DFT results

According to r2SCAN+rVV10, the reaction O-[C6H15Si]* + HfCp(NMe2)3 → O-Hf(C5H5)(NMe2)2* + [C6H15Si]NMe2 (HfCp(NMe2)3 = (cyclopentadienyl)tris(dimethylamido)hafnium) at a full inhibitor layer of butyl(dimethylamino)dimethylsilane (bound by SiMe2(nBu)(NMe2) + H* → SiC6H15* + C2H7N; 2.1 per nm²) on a-SiO2 with an OH site density of 4.1 sites/nm² (A = 1.45 nm² per cell) (remark: not checked against measurements; a higher saddle may lie on the way; from a constrained structure, not a true saddle; one patch of a glass that a learned potential made; the slab has a lower form) has a TS energy relative to separated reactants of 2.24 eV and a transition-state energy relative to the adsorbed state of 3.00 eV.

At the optB88-vdW//r2SCAN+rVV10 level, the reaction [C3H9O3Si]* + Hf(NMe2)4 → NMe2* + [C3H9O3Si]Hf(NMe2)3* (Hf(NMe2)4 = tetrakis(dimethylamido)hafnium) at a full inhibitor layer of trimethoxy(phenyl)silane (bound by SiPh(OMe)3 → SiC9H13O3* + ½ H2; 1.3 per nm²) on bare W(110) (1.48 nm² cell) (remark: not checked against measurements; from a constrained structure, not a true saddle) shows a TS energy relative to separated reactants of 0.16 eV and a transition-state energy relative to the adsorbed state of 1.46 eV.

At the r2SCAN+rVV10 level, the reaction N-H* + RuCp2 → N-Ru(C5H5)* + CpH (RuCp2 = bis(cyclopentadienyl)ruthenium) at a full inhibitor layer of acetylacetone (enol) (bound by Hacac + NH2* → C5H7O2* + NH3; 3.4 per nm²), less one molecule per cell, on amorphous Si3N4 with 4.3 NH2 and 4.3 NH per nm² (1.16 nm² cell) (remark: not checked against measurements; its edge-sharing tetrahedra may be unusually reactive; one patch of a glass that a learned potential made; the slab has a lower form) shows a TS energy relative to separated reactants of 2.95 eV, a transition-state energy relative to the adsorbed state of 3.69 eV, a ΔE‡ shift of the TS level by the inhibitor (inhibited − uninhibited, best site on each) of 1.19 eV, a final-state energy with products adsorbed, relative to reactants at infinite separation of 2.36 eV and a reaction energy including product desorption, relative to the separated reactants of 2.69 eV.

At the RPBE//r2SCAN+rVV10 level, the etch step (*Si)2GeCl2 + Cl(g) → (*Si)GeCl3 + *Si• (Cl• breaking the Ge-Si back bond, from the Ge side; once the site has reacted with 1 Cl2) on Cl-terminated Si0.5Ge0.5(100)-(2×1) surface with one Cl per dimer atom (bonded neighbors of one Ge in the initial state: Cl (2.14 Å), Cl (2.24 Å), Si (2.37 Å), Si (2.46 Å), lateral cell area 1.22 nm²) (remark: r2SCAN+rVV10 missed its lab check on barriers; includes the strain of a crowded layer; its electronic state is in doubt; one random arrangement of the alloy; semilocal DFT tends to lower or remove radicals' barriers; the etchant has already bound at the start; the path was followed in a higher electronic state; the saddle may be that of another motion; without the halogen atom's spin-orbit coupling) shows a TS energy relative to separated reactants of -0.76 eV.

At the r2SCAN on r2SCAN+rVV10 geometries level, the reaction Si-N + NH3 → Si-NH2 + H-N of one molecule with one Si-N bond in amorphous SiBCN with 8% H (modelled as Si28B24N54C8H10) (at one 1.84 Å bond picked for a low transition state and for a low product, with the attacked Si bonded to 4 N, and the leaving N to 3 Si at angles of 108° and 129° to the bond) (remark: barely checked against measurements; the glass is a bond-switching model; this glass's gap and easiest reactions may be those of defects; probably about 0.2 eV too low, to judge by coupled cluster on molecules) shows an E(TS) − E(free molecule) − E(empty glass) of -0.49 eV and a reaction barrier measured from the molecule's most stable state beside the bond of 0.64 eV.

According to r2SCAN on r2SCAN+rVV10 geometries, the reaction Si-O + HF → Si-F + H-O of one molecule with one Si-O bond in Si2N2O in the amorphous state (for one representative 1.61 Å Si–O bond, attacked Si coordinated by 3 O and 1 N, leaving O by 2 Si, Si–O–Si angle 122°) (remark: barely checked against measurements; a learned potential made the glass; other bonds change too; probably about 0.2 eV too low, to judge by coupled cluster on molecules; the highest of 2 saddles; the attacked bond doesn't fully break) has an E(TS) − E(free molecule) − E(empty glass) of 1.51 eV and a reaction barrier measured from the molecule's most stable state beside the bond of 1.73 eV.

According to rev-vdW-DF2 on r2SCAN+rVV10 geometries, the reaction Si-CH3 + H2O → Si-OH + CH4 of one molecule with one Si-CH3 bond in hydrogenated amorphous silicon carbide (SiC:H) with 42% H (modelled as Si40C44H60) (lowest found in a search over such bonds) (remark: barely checked against measurements; the glass is a bond-switching model; probably about 0.2 eV too low, to judge by coupled cluster on molecules) has an E(TS) − E(free molecule) − E(empty glass) of 1.54 eV.

According to optB88-vdW//r2SCAN+rVV10, the reaction HfCl4 → HfCl3* + Cl* at a full inhibitor layer of benzaldehyde (bound by benzaldehyde → C7H5O* + ½ H2; 2.5 per nm²) on bare Ru(0001) (1.57 nm² cell) (remark: not checked against measurements; the inhibitors move aside, over an unknown barrier) has a TS energy relative to separated reactants of 0.03 eV, a transition-state energy relative to the adsorbed state of 1.25 eV, a ΔE‡ shift of the TS level by the inhibitor (inhibited − uninhibited, best site on each) of 2.27 eV and a final-state energy with products adsorbed, relative to reactants at infinite separation of -0.83 eV.

At the r2SCAN+rVV10 level, the reaction HfCl4 → HfCl3* + Cl* at a full inhibitor layer of trimethoxy(propyl)silane (bound by Si(nPr)(OMe)3 → SiC5H13O2* + CH3O*; 1.3 per nm²) on bare C54-TiSi2(001) (1.57 nm² cell) (remark: not checked against measurements; from a constrained structure, not a true saddle; the inhibitors move aside, over an unknown barrier; the slab has a lower form) shows a TS energy relative to separated reactants of -2.71 eV and a ΔE‡ shift of the TS level by the inhibitor (inhibited − uninhibited, best site on each) of 0.68 eV.

According to r2SCAN on r2SCAN+rVV10 geometries, the reaction Si-O + HBr → Si-Br + H-O of one molecule with one Si-O bond in organosilicate glass (SiCOH) with 25% of the bridging O atoms replaced by CH2 (Si32C16O48H32 supercell) (representative scissile bond of 1.6 Å, attacked Si center 4-fold coordinated by O, departing O 2-fold by Si with a bond angle of 158°) (remark: barely checked against measurements; the glass is a bond-switching model; probably about 0.2 eV too low, to judge by coupled cluster on molecules; the attacked bond doesn't fully break) has an E(TS) − E(free molecule) − E(empty glass) of 1.95 eV and a reaction barrier measured from the molecule's most stable state beside the bond of 2.06 eV.

According to rev-vdW-DF2 on r2SCAN+rVV10 geometries, the reaction Si-CH3 + HCl → Si-Cl + CH4 of one molecule with one Si-CH3 bond in organosilicate glass (SiCOH) with one methyl group to each Si (modelled as Si22C22O33H66) (mean over 3 typical bonds) (remark: barely checked against measurements; the glass is a bond-switching model; probably about 0.2 eV too low, to judge by coupled cluster on molecules) has an E(TS) − E(free molecule) − E(empty glass) of 1.62 eV and a reaction barrier measured from the molecule's most stable state beside the bond of 2.09 eV.

At the r2SCAN+rVV10 level, the reaction O-H* + Ru(EtCp)2 → O-Ru(EtCp)* + EtCpH (Ru(EtCp)2 = bis(ethylcyclopentadienyl)ruthenium) at a full inhibitor layer of acetylacetone (enol) (bound by Hacac + OH* → C5H7O2* + H2O; 3.3 per nm²), less one molecule per cell, on a-HfO2 with an OH site density of 6.7 sites/nm² (A = 1.19 nm² per cell) (remark: not checked against measurements; a higher saddle may lie on the way; from a constrained structure, not a true saddle; one patch of a glass that a learned potential made) shows a TS energy relative to separated reactants of 2.27 eV and a ΔE‡ shift of the TS level by the inhibitor (inhibited − uninhibited, best site on each) of 1.60 eV.

At the r2SCAN+rVV10 level, the reaction SiH3CH3(g) → SiH2CH3* + H* (dissociative adsorption) at the two atoms of the upper terrace's last dimer (bare Si and bare Si) on clean Si(001)-(2×1) surface with rebonded SB step edges (A = 4.73 nm² per surface cell) (remark: this method missed its lab check on barriers; the steps were kept buckled, though a level form with spins is lower in some methods) shows a transition state energy with respect to the isolated reactants of -0.20 eV and an energy barrier of the reverse step of 1.99 eV.

At the r2SCAN on r2SCAN+rVV10 geometries level, the reaction Si-CH3 + CH3OH → Si-OCH3 + CH4 of one molecule with one Si-CH3 bond in a-SiCN:H with 39 at.% H (modeled as Si36N22C28H54) (avg. over 3 typical bond sites) (remark: barely checked against measurements; the glass is a bond-switching model; probably about 0.2 eV too low, to judge by coupled cluster on molecules) shows an E(TS) − E(free molecule) − E(empty glass) of 2.14 eV and a reaction barrier measured from the molecule's most stable state beside the bond of 2.44 eV.

At the optB88-vdW//r2SCAN+rVV10 level, the reaction Hf(NMe2)4 → Hf(NMe2)3* + NMe2* (Hf(NMe2)4 = tetrakis(dimethylamido)hafnium) at a full inhibitor layer of butanethiol (bound by BuSH → C4H9S* + ½ H2; 6.1 per nm²), less one molecule per cell, on bare Cu(111) slab (A = 1.48 nm² per cell) (remark: not checked against measurements; a surface atom is drawn up, over an unknown barrier; from a constrained structure, not a true saddle; its electronic state is in doubt) shows a TS energy relative to separated reactants of 2.98 eV and a transition-state energy relative to the adsorbed state of 3.92 eV.

At the rev-vdW-DF2//r2SCAN+rVV10 level, the reaction [CH3O]* + Ru(EtCp)2 → EtCp* + [CH3O]Ru(EtCp) (Ru(EtCp)2 = bis(ethylcyclopentadienyl)ruthenium) at a full inhibitor layer of trimethoxy(propyl)silane (bound by Si(nPr)(OMe)3 → SiC5H13O2* + CH3O*; 1.7 per nm²), less one molecule per cell, on clean TiN(100) (A = 1.78 nm² per cell) (remark: not checked against measurements; an unconfirmed saddle; its electronic state is in doubt) shows a TS energy relative to separated reactants of 1.60 eV and a transition-state energy relative to the adsorbed state of 2.43 eV.

At the rev-vdW-DF2//r2SCAN+rVV10 level, the reaction [C4H9S]* + TaCl5 → Cl* + [C4H9S]TaCl4* at a full inhibitor layer of butanethiol (bound by BuSH → C4H9S* + ½ H2; 5.9 per nm²), less one molecule per cell, on bare Mo(110) (1.54 nm² cell) (remark: not checked against measurements; the top may be a constrained point on the way into the layer) shows a TS energy relative to separated reactants of 0.75 eV.

At the rev-vdW-DF2 on r2SCAN+rVV10 geometries level, the reaction P-O + HF → P-F + H-O of one molecule with one P-O bond in Si28B6P4O75 glass (a borophosphosilicate with Si, B and P in the atomic proportions 14:3:2) (single site picked for low TS energy, d(P–O) = 1.56 Å, attacked P coordination 4 O, leaving O coordination 1 P + 1 Si, ∠P–O–Si = 147°) (remark: barely checked against measurements; the glass is a bond-switching model; other bonds change too; probably about 0.2 eV too low, to judge by coupled cluster on molecules; the highest of 3 saddles; the H passes by way of another atom; a higher saddle may lie on the way) shows an E(TS) − E(free molecule) − E(empty glass) of 0.45 eV and a reaction barrier measured from the molecule's most stable state beside the bond of 0.67 eV.

At the rev-vdW-DF2//r2SCAN+rVV10 level, the reaction O-H* + MoO2Cl2 → O-MoO2Cl* + HCl at a full inhibitor layer of butyltrihydroxysilane (bound by Si(nBu)(OH)3 + OH* → SiC4H11O3* + H2O; 3.6 per nm²), less one molecule per cell, on a-Al2O3 with an OH site density of 7.2 sites/nm² (A = 1.11 nm² per cell) (remark: not checked against measurements; an unconfirmed saddle; one patch of a glass that a learned potential made; the slab has a lower form) shows a TS energy relative to separated reactants of -0.65 eV and a transition-state energy relative to the adsorbed state of 0.18 eV.

At the r2SCAN+rVV10 level, the reaction HfCl4 → HfCl3* + Cl* on hydroxylated monoclinic ZrO2(-111) with 4.5 bridging OH nm⁻² (A = 1.33 nm² per cell) (remark: this method missed its lab check on barriers; an unconfirmed saddle; the saddle may be that of another motion) shows a TS energy relative to separated reactants of -2.12 eV.

At the r2SCAN+rVV10 level, the reaction Si-O + H2O → Si-OH + H-O of one molecule with one Si-O bond in La2Si2O7 in the amorphous state (at one 1.59 Å bond chosen for a low-energy saddle point, where the Si under attack has 4 O neighbours and the leaving O has 1 Si and 2 La, its other bonds lying at 105° and 141° to this one) (remark: barely checked against measurements; a learned potential made the glass; other bonds change too; probably about 0.2 eV too low, to judge by coupled cluster on molecules; the search is unsure in glasses with a metal; the attacked bond doesn't fully break; a higher saddle may lie on the way) shows an E(TS) − E(free molecule) − E(empty glass) of 0.03 eV.

At the rev-vdW-DF2//r2SCAN+rVV10 level, the reaction [C5H13O2Si]* + Ru(tmm)(CO)3 → [C5H13O2Si]Ru(tmm)(CO)2* + CO (Ru(tmm)(CO)3 = tricarbonyl(trimethylenemethane)ruthenium) at a full inhibitor layer of trimethoxy(propyl)silane (bound by Si(nPr)(OMe)3 + H* → SiC5H13O2* + CH4O; 1.6 per nm²) on a-Ta2O5 with an OH site density of 4.7 sites/nm² (A = 1.27 nm² per cell) (remark: not checked against measurements; an unconfirmed saddle; one patch of a glass that a learned potential made; the slab has a lower form) shows a TS energy relative to separated reactants of 1.29 eV and a transition-state energy relative to the adsorbed state of 1.91 eV.

At the ωB97M-V//r2SCAN+rVV10 level, the reaction Ru(tmm)(CO)3 → Ru(tmm)(CO)2* + CO (Ru(tmm)(CO)3 = tricarbonyl(trimethylenemethane)ruthenium) at a full inhibitor layer of acetic acid (bound by AcOH + OH* → C2H3O2* + H2O; 4.1 per nm²), less one molecule per cell, on amorphous TiO2 with 4.1 OH per nm² (1.46 nm² cell) (remark: not checked against measurements; from a constrained structure, not a true saddle; its electronic state is in doubt; one patch of a glass that a learned potential made) shows a TS energy relative to separated reactants of 0.98 eV and a transition-state energy relative to the adsorbed state of 1.81 eV.

According to r2SCAN+rVV10, the reaction Ru(tmm)(CO)3 → Ru(tmm)(CO)2* + CO (Ru(tmm)(CO)3 = tricarbonyl(trimethylenemethane)ruthenium) at a full inhibitor layer of acetic acid (bound by AcOH + OH* → C2H3O2* + H2O; 3.8 per nm²), less one molecule per cell, on disordered RuO2 adlayer on Ru(0001) with surface OH coverage of 3.8 per nm² (model of native RuOx on Ru) (A = 1.57 nm² per cell) (remark: not checked against measurements; from a constrained structure, not a true saddle; one patch of a glass that a learned potential made; the reference layer relaxed to a lower form; the true top may be higher) has a TS energy relative to separated reactants of 0.49 eV, a transition-state energy relative to the adsorbed state of 1.31 eV and a ΔE‡ shift of the TS level by the inhibitor (inhibited − uninhibited, best site on each) of 0.16 eV.

According to r2SCAN+rVV10, the reaction Si-O + HBr → Si-Br + H-O of one molecule with one Si-O bond in organosilica glass (SiCOH) with Si:CH3 = 3:2 (model composition Si27C18O45H54) (avg. over 3 typical bond sites) (remark: barely checked against measurements; the glass is a bond-switching model; probably about 0.2 eV too low, to judge by coupled cluster on molecules) has an E(TS) − E(free molecule) − E(empty glass) of 1.25 eV and a reaction barrier measured from the molecule's most stable state beside the bond of 1.61 eV.

At the r2SCAN+rVV10 level, the reaction Mo(C6H6)2 → C12H11Mo* + H* (by C-H scission) on bare Co(0001) slab (A = 0.84 nm² per cell) (remark: this method missed its lab check on barriers; a higher saddle may lie on the way; a structure isn't fully relaxed; crowded by its periodic images) shows a TS energy relative to separated reactants of -1.42 eV.

According to RPBE//r2SCAN+rVV10, the reaction SiMe3(NMe2) → SiMe3* + NMe2* (SiMe3(NMe2) = (dimethylamino)trimethylsilane) on bare WC(0001), ending in W (0.88 nm² cell) (remark: r2SCAN+rVV10 missed its lab check on barriers; a higher saddle may lie on the way; an unconfirmed saddle) has a TS energy relative to separated reactants of 1.52 eV.

At the rev-vdW-DF2//r2SCAN+rVV10 level, the reaction BuPO3H2 → O2P(OH)Bu* + H* (by O-H scission, on the surface's metal atoms; BuPO3H2 = butylphosphonic acid) on bare cubic TaN(100), distorted (A = 1.54 nm² per cell) (remark: r2SCAN+rVV10 missed its lab check on barriers; a structure isn't fully relaxed; its electronic state is in doubt; the ideal slab's distortion is peculiar to this cell) shows a TS energy relative to separated reactants of -1.65 eV.